| Crystal | Space group | Functional | Remark | Energy relative to the composition-weighted average of SrAg2Te2 and SrAg2S2 in their I4/mmm forms [meV atom⁻¹] |
|---|---|---|---|---|
| Ag4Sr2Te3S | Amm2 | HSE06 | doubtful: the cell and its end members may not have kept one structure | 23.45 |